Calculated properties

When LiSr2NSe (P4/mmm) is calculated with LMBJ, the hole mass (harmonic mean over directions) is 0.826 m_e. We ran DFT (LDA) on tetragonal CdZn3O4 (No. 115) and found that its elastic constant C33 is 173.6 GPa, its elastic constant C44 is 44.79 GPa, its Poisson's ratio (Hill average) is 0.401, its longitudinal speed of sound in a polycrystal is 5.496 km/s, its transverse speed of sound in a polycrystal is 2.234 km/s and its elastic Debye temperature is 324.9 K. We ran DFT-HSE06 on trigonal Hf2N (No. 164) and found that its calculated band gap is 0.00 eV. When hexagonal La2Pd2SnAs (No. 187) is calculated with LAK, the density of states within about 0.2 eV of the Fermi level is 0.470 states/eV per atom. We ran PET-MAD-S 1.6 (machine-learned potential) on BeZn3STe3 (R3m) (remark: without LO-TO splitting) and found that its highest zone-center phonon is 434 cm-1. We ran DFT-r2SCAN on orthorhombic Sc2Se3 (No. 71) and found that its lowest optical phonon at the zone centre (negative if imaginary) is 77.64 cm⁻¹, its mean lattice thermal conductivity at 300 K is 7.510 W/(m K) and its mean lattice thermal conductivity at 300 K with a single isotope of each element is 7.662 W/(m K). We ran HSEsol on Ti3Sn (Pm-3m) and found that its density of states within about 0.2 eV of the Fermi level is 0.820 states/eV per atom. When trigonal SrAg2S2 (No. 164) is calculated with PET-MAD-S 1.6 (machine-learned potential), the bulk modulus is 56 GPa. When rhombohedral SrPb3S4 (No. 166) (uniaxial strain ε = -1% along [1-100]) is calculated with Hartree-Fock+SOC, the energy relative to the unstrained cell is 0.647 meV/atom and the uniaxial stress, positive in tension is -0.704 GPa. When monoclinic Ba2YAg5S6 (No. 12) is calculated with DFT-PBEsol, the volume is 22.1 Å³/atom. When Lu2BiPO6 (R3m) is calculated with AK13, the calculated band gap is 4.19 eV. When Ca2HfSe4 (I4/mmm) is calculated with SevenNet-l3i5 (machine-learned potential), the formation energy is -1.47 eV/atom. We ran PET-MAD-S 1.6+D3(BJ) (machine-learned potential) on orthorhombic RbCN (No. 59) (remark: without LO-TO splitting) and found that its highest zone-center phonon is 2107 cm-1. We ran DFT-r2SCAN on trigonal CaPbSO6 (No. 149) and found that its static dielectric constant is 15.1. When LaInS2 (Pmma) is calculated with r2SCAN+SOC, the volume is 25.5 Å³/atom. We ran DFT-r2SCAN on BaNiF6 (R-3m) and found that its formation energy is -2.78 eV/atom. We ran DFT-PBEsol on orthorhombic CuAlO2 (No. 33) and found that its elastic Debye temperature is 459.7 K. We ran DFT-PBEsol on tetragonal Mg2SnSiN4 (No. 121) (at 4 gigapascals) and found that its static dielectric constant is 9.3. When Ni2GeO4 (Fd-3m) (at 8 GPa) is calculated with PBEsol+DMFT, the largest lasting moment of a d shell in the paramagnet is 1.865 μB and the largest instantaneous moment of a d shell is 1.901 μB. When Mg2SbN (R-3m) is calculated with DFT-HSE06 (remark: without LO-TO splitting), the highest zone-center phonon is 494 cm-1. When monoclinic TiSi3C4 (No. 8) is calculated with DFT-PBEsol, the hole mass (harmonic mean over directions) is 0.950 m_e. When monoclinic MgGe2I6 (No. 12) is calculated with r2SCAN+rVV10, the lowest optical phonon at the zone centre (negative if imaginary) is 38.85 cm⁻¹. When rhombohedral YScIn2N4 (No. 166) (at 10 gigapascals) is calculated with GW (G0W0 from r2SCAN), the calculated band gap is 2.94 eV. When trigonal NbV3CN3 (No. 156) is calculated with DFT-r2SCAN, the volume is 9.3 Å³/atom.